ωB97M-V//ωB97X-D3(BJ) run on unimolecular decomposition of TaF2Cl3(g) to TaF2Cl2(g) and Cl(g) (remark: not checked against measurements) finished: D_0 = 3.94 eV
B2GP-PLYP-D3(BJ)//ωB97X-D3(BJ) run on gas-phase dissociation InH(OtBu) → In(OtBu) + H (remark: not checked against measurements) finished: D_0 = 0.74 eV
r²SCAN-D4//ωB97X-D3(BJ) run on the gas-phase dissociation HfMe(OMe) → HfMe + OCH3 (remark: not checked against measurements) finished: D_0 = 4.86 eV
r²SCAN-D4//ωB97X-D3(BJ) run on gas-phase dissociation AlH(OSiMe3) → Al(OSiMe3) + H (remark: not checked against measurements) finished: D_0 = 1.67 eV
CCSD(T)//ωB97X-D3(BJ) run on gas-phase dissociation tBuSH → (CH3)2CSH + CH3, parent molecule: tert-butanethiol (remark: not checked against measurements) finished: D_0 = 3.54 eV
B2GP-PLYP-D3(BJ)//ωB97X-D3(BJ) run on the gas-phase dissociation SnMe(OH)2 → SnMe(OH) + OH (remark: not checked against measurements) finished: D_0 = 2.37 eV
PBE0-D3(BJ)//ωB97X-D3(BJ) run on the gas-phase dissociation ZnMe(dmp) → ZnMe + dmp, dmp: 3-dimethylaminopropyl (remark: not checked against measurements) finished: D_0 = 3.18 eV
r²SCAN-D4//ωB97X-D3(BJ) run on gas-phase dissociation ZnMe(NEt2) → Zn(NEt2) + CH3 (remark: not checked against measurements) finished: D_0 = 3.06 eV
CCSD(T)//ωB97X-D3(BJ) run on unimolecular decomposition of SiH2ClBr(g) to SiHClBr(g) and H(g) (remark: not checked against measurements) finished: D_0 = 3.87 eV
r²SCAN-D4//ωB97X-D3(BJ) run on unimolecular decomposition of Si2HCl5(g) to SiHCl2SiCl2(g) and Cl(g), parent molecule: pentachlorodisilane (remark: not checked against measurements) finished: D_0 = 4.47 eV
PBE0-D3(BJ)//ωB97X-D3(BJ) run on the gas-phase dissociation FeH(CO)4 → FeH(CO)3 + CO (remark: not checked against measurements) finished: D_0 = 1.39 eV
B2GP-PLYP-D3(BJ)//ωB97X-D3(BJ) run on gas-phase dissociation TiCp2Cl → TiCp2 + Cl (remark: not checked against measurements) finished: D_0 = 4.41 eV
CCSD(T)//ωB97X-D3(BJ) run on gas-phase dissociation Ti(OMe) → Ti + OCH3 (remark: not checked against measurements; a ground state's spin is unsure) finished: D_0 = 3.89 eV
ωB97M-V//ωB97X-D3(BJ) run on gas-phase dissociation Zn(Me-amd) → Zn + Me-amd, Me-amd: N,N'-dimethylacetamidinato (remark: not checked against measurements) finished: D_0 = 1.12 eV
r²SCAN-D4//ωB97X-D3(BJ) run on gas-phase dissociation BMe(OEt) → B(OEt) + CH3 (remark: not checked against measurements) finished: D_0 = 2.55 eV
PBE0-D3(BJ)//ωB97X-D3(BJ) run on gas-phase dissociation InMe2(nPr) → InMe(nPr) + CH3 (remark: not checked against measurements) finished: D_0 = 2.59 eV